Simulation summary

We ran r2SCAN+rVV10 on V adatom on free-standing graphene with a hexavacancy (one six-membered ring missing) whose 6 rim atoms are replaced by N (adsorption site, 66-atom periodic sheet) and found that its φ on the metal-atom side is 4.07 eV.